Simulation summary

| compound | symmetry | case | method | remark | result |
|---|---|---|---|---|---|
| SrPd₆Sb₄ | P-6m2 | Vac(Pd)⁰ (11-fold site), 33 atoms per supercell | r2SCAN meta-GGA | - | DOS within ~0.4 eV of E_F 0.449 states/eV per atom |
| TiAuAl | F-43m | - | PET-OMAD-S (machine-learned potential) | - | volume per atom 18.4 A^3/atom |
| LaTaN₂O | Pmc2₁ | Vac(Ta)⁰, 40-atom cell, chemical potentials of the pure elements | r2SCAN meta-GGA | - | E_f 13.46 eV |
| CrPt₅ (110) | P4/mmm | 3.8 Å slab | HSE06 hybrid DFT | doubtful: it includes the strain energy of another functional's geometry | γ_surf 2.27 J m-2 |
| Pd₂AgZn | Fm-3m | Pd(Ag)⁰, 32 atoms per supercell | LDA (VWN) | - | DOS within ~0.4 eV of E_F 0.262 states/eV per atom |
| YIrGa (001) | Pnma | 3.8 Å slab | SCAN+rVV10 | doubtful | DOS within ~0.2 eV of E_F 0.512 states/eV per atom |
| RbAuS2 | Cmcm | (100) surface, 5.7 Å film | HSE06 hybrid DFT | - | γ_surf 0.15 J m-2 |
| In₆Te₂Se₃S | P3m1 | Sn(In) (site 6 of 6), substitution level 1/18 | r2SCAN+D3(BJ) | - | substitutional energy 1.30 eV |
| Na₃Ba₃As₂Bi | - | (10-10) thin film, roughly 7 angstroms thick, using the ordered phase's crystallographic axes | DFT-LDA | - | IP 2.52 eV |
| LaRhGa₄Ge₂ | P4/mmm | - | DFT (PBEsol) | - | volume per atom 18.6 A^3/atom |
| Cd₃Zn₂S₂Te₃ (100) | Imm2 | 6.4 Å slab | HISS | - | IP 5.72 eV |
| K₂Ca₂SbBi | P4mm | Vac(K)⁰ (next to 1 Sb), 24-atom cell, chemical potentials of the pure elements | DFT (PBEsol) | - | E_f 2.22 eV |